Boltzmann equation in the hybrid HSE06 run on zinc gold tin sulfide (ZnAu₂SnS₄) [C2/m, monoclinic], temperature: 300 finished: average lattice thermal conductivity at 300 K from the Boltzmann transport equation (HSE06) = 3.02 W/(m K), HSE06 lattice thermal conductivity along the least conductive direction at 300 K = 1.77 W/(m K), κL,max/κL,min (HSE06, 300 K) = 2.9, mean phonon Γ/ω (HSE06, 300 K) = 4.1 %, wave-like tunneling fraction of κL at 300 K from the Boltzmann transport equation with HSE06 = 5.55 %
HSE06 run on GeRe₂O₆ [P4₂/mnm, tetragonal] finished: computed lowest direct bandgap = 2.39 eV
r²SCAN run on CsRbHfMoN₄ [P2₁3, cubic] finished: shear modulus G = 28 GPa, Young's modulus E = 74 GPa
HSE06 run on BeTa₂SiO₈ [I4̄m2, tetragonal] finished: computed band-gap energy = 4.77 eV
r²SCAN run on aluminum boride (AlB₂) [P6/mmm, hexagonal] finished: bulk modulus B0 = 194 GPa; vs measured: bulk modulus 170 GPa
r²SCAN run on copper gold vanadium selenide (Cu₂AuVSe₄) [P3̄m1, trigonal] finished: shear modulus G = 17 GPa, Young's modulus E = 47 GPa
PBEsol run on Ni₄GeTe₂ [R3̄m, rhombohedral] finished: volume per atom = 16.7 A^3/atom
r²SCAN run on titanium niobium cadmium boride (Ti₂NbCdB₄) [P3m1, trigonal] finished: magnetization M = 0.00 μ_B/atom